Calculated properties

formula & symmetry & case & theory & remark & defect contribution to the mean phonon scattering rate at 2 THz [ns⁻¹] & defect contribution to the mean phonon scattering rate at 3 THz [ns⁻¹] & defect contribution to the mean phonon scattering rate at 4 THz [ns⁻¹] & defect contribution to the mean phonon scattering rate at 6 THz [ns⁻¹] & defect contribution to the mean phonon scattering rate at 8 THz [ns⁻¹] & defect contribution to the mean phonon scattering rate at 12 THz [ns⁻¹] \\
\hline
4H-SiC & P6$_{3}$mc & molybdenum atom occupying a carbon lattice site (MoC), 4H polytype, C(h) site, neutral, Mo relaxed off-site into an interstitial-vacancy-like configuration, defect concentration 1×10²⁰ cm⁻³ & PBEsol (partly with r²SCAN force constants) + T-matrix and Boltzmann transport & the same calculation in r2SCAN missed its lab check; from a small supercell, whose images affect the defect strongly & 1.4 & 11 & 81 & 260 & 200 & 180 \\